Calculated properties

According to rev-vdW-DF2, a two-dimensional structure of trigonal ZrSSe [#156] (2-layer-thick film) (remark: doubtful) has an electron affinity χ of 5.4 eV.